{"formula": "Cs₃La₂CeTe₆", "sg": "C2/m, #12", "xc": "r2SCAN+rVV10", "net magnetization [μB/atom]": 0.08}
{"formula": "ordered Rb₀.₅Na₀.₅YF₄", "sg": "Pmmm, #47", "xc": "r²SCAN", "CBM effective mass [m_0]": 0.66}